DFT results

| formula | space group | case | functional | remark | electron affinity [eV] | observed |
|---|---|---|---|---|---|---|
| Bi5SbS3Te6 | Cm | sheet, 1 layer | LDA | doubtful | 4.66 | - |
| GaTaO₄ (100) surface | C2/m | 12.0 Å thin film | mTASK | - | 0.93 | - |
| FeSeS (010) surface | P2₁/c | 11.0 Å thin film | PBEsol | - | 4.94 | - |
| NaBeP (100) surface | P4/nmm | 11.2 Å thin film | WC | - | 2.28 | - |
| Na₄SnSe₄ (001) surface | P4̄2₁c | 7.3 Å thin film | TM | - | 3.83 | - |
| ZnSe | R3m | (11-20) surface, 4.0 Å film | r2SCAN | - | 3.04 | ZnSe (cubic, F-43m): electron affinity 4.09 eV |
| FrLuSe₂ | - | (112̄0) thin film, with a thickness of about 8 Å, orientation given in the ordered crystal's own axes | PBEsol | - | 2.28 | - |
| CuI | - | neutral iodine vacancy (VI) in a sheet, 36-atom simulation cell | r2SCAN | - | 5.03 | - |
| MgCdZn4O6 | C2/m | (100) surface, 13.0 Å film | HSE06 | - | 3.85 | - |
| LuBiO2 | R-3m | (11-20) surface, 6.8 Å film | r2SCAN | - | 2.63 | - |
| InSe | - | freestanding sheet | vdW-DF-C09 | - | 4.46 | - |
| BaMgBiH (112̄0) surface | P3m1 | 12.0 Å thin film | HISS | - | 2.67 | - |